{"formula": "gaseous RhCp(NCMe)", "case": "name: (acetonitrile)(cyclopentadienyl)rhodium", "xc": "binary-encounter-Bethe (BEB) theory on Hartree-Fock orbitals with an ωB97M-V threshold", "remark": "not checked against measurements", "electron-impact ionization rate coefficient (Maxwellian electrons, kT = 2 eV) [m³/s]": 8.6e-16, "electron-impact ionization rate coefficient (Maxwellian electrons, kT = 3 eV) [m³/s]": 5.4e-15, "electron-impact ionization rate coefficient (Maxwellian electrons, kT = 5 eV) [m³/s]": 3.1e-14, "electron-impact ionization rate coefficient (Maxwellian electrons, kT = 10 eV) [m³/s]": 1.5e-13}